sapphire (alumina), interstitial platinum atom, charge +4, atom: Pt with 6 O at 1.98 Å and 2 Al at 2.37 Å, part of the defect
functional: HSE06 ΔSCF on r²SCAN geometries
remark: such values missed their lab check, which had only other elements; metastable, as the same atoms form a lower defect
core-level Pt 4f binding-energy shift (relative to Pt on Al's site at charge +1): 2.17 eV

monoclinic HfO₂(010) between platinum(111) electrodes, Pt atom (bonded to 1 H at 1.76 Å and 9 Pt at 2.73 to 2.86 Å; bonded to the added H; 2.0 Å into the electrode from the electrode's outer plane) at interstitial H (3.8 Å into the electrode from the electrode's outer plane) in a stack
functional: LAK ΔSCF on r²SCAN geometries
remark: atoms' shifts narrowly missed their lab check; one small model of the interface; a lower structure may be missing
core-level Pt 4f binding-energy shift (relative to the same atom without the defect): 0.13 eV